Simulation summary

gas-phase reaction [ScMe3]2 → 2 ScMe3 | a collision-limit estimate on ωB97M-V//PBE0-D3(BJ) (remark: not checked against measurements; unsure, as CCSD(T) disagrees) | log10 of an upper bound on the high-pressure rate constant in s⁻¹ (200 °C) -2.3 | log10 of an upper bound on the high-pressure rate constant in s⁻¹ (300 °C) 1.6 | log10 of an upper bound on the high-pressure rate constant in s⁻¹ (400 °C) 4.4
gas-phase reaction VCl3(SH) → VCl3 + SH | a collision-limit estimate on CCSD(T)//PBE0-D3(BJ) (remark: not checked against measurements; the program warned about an electronic state) | log10 of an upper bound on the high-pressure rate constant in s⁻¹ (200 °C) -9.5 | log10 of an upper bound on the high-pressure rate constant in s⁻¹ (300 °C) -4.8 | log10 of an upper bound on the high-pressure rate constant in s⁻¹ (400 °C) -1.6
gas-phase reaction NbO(OMe)3 → NbO(OMe)2 + OMe | a collision-limit estimate on ωB97M-V//PBE0-D3(BJ) (remark: not checked against measurements) | log10 of an upper bound on the high-pressure rate constant in s⁻¹ (200 °C) -29.0 | log10 of an upper bound on the high-pressure rate constant in s⁻¹ (300 °C) -20.5 | log10 of an upper bound on the high-pressure rate constant in s⁻¹ (400 °C) -14.6
the gas-phase reaction AlMeCl2(NHMe2) → AlMeCl2 + HNMe2 | a collision-limit estimate on r2SCAN-D4//PBE0-D3(BJ) (remark: not checked against measurements) | log10 of an upper bound on the high-pressure rate constant in s⁻¹ (200 °C) 1.6 | log10 of an upper bound on the high-pressure rate constant in s⁻¹ (300 °C) 4.5 | log10 of an upper bound on the high-pressure rate constant in s⁻¹ (400 °C) 6.6
the gas-phase reaction MoCpH(CO)3 → MoCpH(CO)2 + CO | a collision-limit estimate on ωB97M(2)//PBE0-D3(BJ) (remark: not checked against measurements; a ground state's spin is unsure) | log10 of an upper bound on the high-pressure rate constant in s⁻¹ (200 °C) -6.0 | log10 of an upper bound on the high-pressure rate constant in s⁻¹ (300 °C) -1.9 | log10 of an upper bound on the high-pressure rate constant in s⁻¹ (400 °C) 1.0
gas-phase reaction Hf(NH2)2(NMe2)2 → Hf(NH2)2(NMe2) + NMe2 | a collision-limit estimate on ωB97M-V//PBE0-D3(BJ) (remark: not checked against measurements) | log10 of an upper bound on the high-pressure rate constant in s⁻¹ (200 °C) -23.4 | log10 of an upper bound on the high-pressure rate constant in s⁻¹ (300 °C) -16.0 | log10 of an upper bound on the high-pressure rate constant in s⁻¹ (400 °C) -10.7
the gas-phase reaction SeCl(OEt) → SeCl + OEt | a collision-limit estimate on ωB97M(2)//PBE0-D3(BJ) (remark: not checked against measurements) | log10 of an upper bound on the high-pressure rate constant in s⁻¹ (200 °C) -7.8 | log10 of an upper bound on the high-pressure rate constant in s⁻¹ (300 °C) -3.2 | log10 of an upper bound on the high-pressure rate constant in s⁻¹ (400 °C) 0.0
the gas-phase reaction WF6 → WF5 + F | a collision-limit estimate on CCSD(T)//PBE0-D3(BJ) (remark: not checked against measurements) | log10 of an upper bound on the high-pressure rate constant in s⁻¹ (200 °C) -35.2 | log10 of an upper bound on the high-pressure rate constant in s⁻¹ (300 °C) -25.7 | log10 of an upper bound on the high-pressure rate constant in s⁻¹ (400 °C) -19.1
gas-phase reaction Rh(acac)(chd) → Rh(chd) + acac, acac: acetylacetonato, chd: 1,3-cyclohexadiene | a collision-limit estimate on ωB97M-V//PBE0-D3(BJ) (remark: not checked against measurements; unsure, as CCSD(T) disagrees; a structure keeps a stray imaginary mode) | log10 of an upper bound on the high-pressure rate constant in s⁻¹ (200 °C) -25.8 | log10 of an upper bound on the high-pressure rate constant in s⁻¹ (300 °C) -17.5 | log10 of an upper bound on the high-pressure rate constant in s⁻¹ (400 °C) -11.7
gas-phase reaction BCl2(OH) → BCl2 + OH | a collision-limit estimate on PBE0-D3(BJ) (remark: not checked against measurements) | log10 of an upper bound on the high-pressure rate constant in s⁻¹ (200 °C) -47.8 | log10 of an upper bound on the high-pressure rate constant in s⁻¹ (300 °C) -36.3 | log10 of an upper bound on the high-pressure rate constant in s⁻¹ (400 °C) -28.2
gas-phase reaction P(NiPr2)3 → P(NiPr2)2 + NiPr2 | a collision-limit estimate on ωB97M-V//PBE0-D3(BJ) (remark: not checked against measurements) | log10 of an upper bound on the high-pressure rate constant in s⁻¹ (200 °C) -5.5 | log10 of an upper bound on the high-pressure rate constant in s⁻¹ (300 °C) -0.7 | log10 of an upper bound on the high-pressure rate constant in s⁻¹ (400 °C) 2.7
gas-phase reaction NbEtF4 → NbF4 + Et | a collision-limit estimate on CCSD(T)//PBE0-D3(BJ) (remark: not checked against measurements) | log10 of an upper bound on the high-pressure rate constant in s⁻¹ (200 °C) -5.0 | log10 of an upper bound on the high-pressure rate constant in s⁻¹ (300 °C) -0.7 | log10 of an upper bound on the high-pressure rate constant in s⁻¹ (400 °C) 2.3
gas-phase reaction [ZnMeI]2 → 2 ZnMeI | a collision-limit estimate on ωB97M(2)//PBE0-D3(BJ) (remark: not checked against measurements) | log10 of an upper bound on the high-pressure rate constant in s⁻¹ (200 °C) 10.2 | log10 of an upper bound on the high-pressure rate constant in s⁻¹ (300 °C) 11.2 | log10 of an upper bound on the high-pressure rate constant in s⁻¹ (400 °C) 12.0
gas-phase reaction LaCp2H → LaCp2 + H | a collision-limit estimate on ωB97M-V//PBE0-D3(BJ) (remark: not checked against measurements) | log10 of an upper bound on the high-pressure rate constant in s⁻¹ (200 °C) -17.3 | log10 of an upper bound on the high-pressure rate constant in s⁻¹ (300 °C) -11.6 | log10 of an upper bound on the high-pressure rate constant in s⁻¹ (400 °C) -7.5
gas-phase reaction TaF5(NCMe) → TaF5 + MeCN, NCMe: acetonitrile | a collision-limit estimate on PBE0-D3(BJ) (remark: not checked against measurements) | log10 of an upper bound on the high-pressure rate constant in s⁻¹ (200 °C) 8.1 | log10 of an upper bound on the high-pressure rate constant in s⁻¹ (300 °C) 9.7 | log10 of an upper bound on the high-pressure rate constant in s⁻¹ (400 °C) 10.9
gas-phase reaction SbH3 → SbH2 + H | a collision-limit estimate on PBE0-D3(BJ) (remark: not checked against measurements) | log10 of an upper bound on the high-pressure rate constant in s⁻¹ (200 °C) -13.0 | log10 of an upper bound on the high-pressure rate constant in s⁻¹ (300 °C) -7.8 | log10 of an upper bound on the high-pressure rate constant in s⁻¹ (400 °C) -4.1
gas-phase reaction CH3 → CH2 + H | a collision-limit estimate on r2SCAN-D4//PBE0-D3(BJ) (remark: not checked against measurements) | log10 of an upper bound on the high-pressure rate constant in s⁻¹ (200 °C) -33.4 | log10 of an upper bound on the high-pressure rate constant in s⁻¹ (300 °C) -24.6 | log10 of an upper bound on the high-pressure rate constant in s⁻¹ (400 °C) -18.5
gas-phase reaction [Ti(SMe)4]2 → 2 Ti(SMe)4 | a collision-limit estimate on r2SCAN-D4//PBE0-D3(BJ) (remark: not checked against measurements; at the collision or kT/h limit) | log10 of an upper bound on the high-pressure rate constant in s⁻¹ (400 °C) 13.1
gas-phase reaction Ta(CF3)F4 → TaF4 + CF3 | a collision-limit estimate on ωB97M-V//PBE0-D3(BJ) (remark: not checked against measurements) | log10 of an upper bound on the high-pressure rate constant in s⁻¹ (200 °C) -9.6 | log10 of an upper bound on the high-pressure rate constant in s⁻¹ (300 °C) -4.6 | log10 of an upper bound on the high-pressure rate constant in s⁻¹ (400 °C) -1.2
gas-phase reaction [Y(nPr)3]2 → 2 Y(nPr)3 | a collision-limit estimate on r2SCAN-D4//PBE0-D3(BJ) (remark: not checked against measurements) | log10 of an upper bound on the high-pressure rate constant in s⁻¹ (200 °C) -2.0 | log10 of an upper bound on the high-pressure rate constant in s⁻¹ (300 °C) 1.7 | log10 of an upper bound on the high-pressure rate constant in s⁻¹ (400 °C) 4.3
gas-phase reaction GeMe3(SiH3) → GeMe3 + SiH3 | a collision-limit estimate on r2SCAN-D4//PBE0-D3(BJ) (remark: not checked against measurements) | log10 of an upper bound on the high-pressure rate constant in s⁻¹ (200 °C) -13.3 | log10 of an upper bound on the high-pressure rate constant in s⁻¹ (300 °C) -7.8 | log10 of an upper bound on the high-pressure rate constant in s⁻¹ (400 °C) -3.9
gas-phase reaction Hf(NMe2)3(OPh) → Hf(NMe2)3 + OPh | a collision-limit estimate on PBE0-D3(BJ) (remark: not checked against measurements) | log10 of an upper bound on the high-pressure rate constant in s⁻¹ (200 °C) -28.6 | log10 of an upper bound on the high-pressure rate constant in s⁻¹ (300 °C) -20.3 | log10 of an upper bound on the high-pressure rate constant in s⁻¹ (400 °C) -14.4
gas-phase reaction La(OEt)3 → La(OEt)2 + OEt | a collision-limit estimate on CCSD(T)//PBE0-D3(BJ) (remark: not checked against measurements) | log10 of an upper bound on the high-pressure rate constant in s⁻¹ (200 °C) -30.6 | log10 of an upper bound on the high-pressure rate constant in s⁻¹ (300 °C) -22.0 | log10 of an upper bound on the high-pressure rate constant in s⁻¹ (400 °C) -15.8
the gas-phase reaction ScCp3 → ScCp2 + Cp | a collision-limit estimate on ωB97M(2)//PBE0-D3(BJ) (remark: not checked against measurements) | log10 of an upper bound on the high-pressure rate constant in s⁻¹ (200 °C) -13.5 | log10 of an upper bound on the high-pressure rate constant in s⁻¹ (300 °C) -7.5 | log10 of an upper bound on the high-pressure rate constant in s⁻¹ (400 °C) -3.3